DFT results

[AM05] MgLa2GaN (space group P4/mmm): calculated energy band gap = 0.00 eV
[HSE06] IrRhAl2 (space group Fm-3m): calculated energy band gap = 0.00 eV
[PBEsol] CaCuGa6 (space group P4/mmm): D(E) averaged from about 0.2 eV below to about 0.2 eV above EF = 0.204 states/eV per atom
[PET-MAD-S 1.6 (machine-learned potential)] Cd3 Mg1 Se1 Te3 (space group P3m1, no. 156), uniaxially strained by -0.75% along [11-20]: strain energy = 0.202 meV/atom, stress along the uniaxial loading direction (positive for tension) = -0.252 GPa
[r²SCAN] Al2 Pd1 (space group Fm-3m, no. 225): lattice constant a = 5.903 Å, ρ = 5.180 g/cm³, average nearest-neighbor distance = 2.556 Å
[HISS] Bi1 F6 K2 Li1 (space group R-3, no. 148): lowest optical phonon frequency at Γ (imaginary shown as negative) = -25.09 cm^-1
[PBEsol] Al3 Gd1 Sn1 (space group I4mm, no. 107) (remark: without LO-TO splitting): maximum zone-center phonon frequency (no LO-TO splitting) = 346 cm^-1
[PBEsol] orthorhombic LaScO3 (space group Pnma), -0.8% biaxial strain in the (001) plane: strain energy = 1.406 meV/atom, mean in-plane normal stress in the tension-positive convention = -2.169 GPa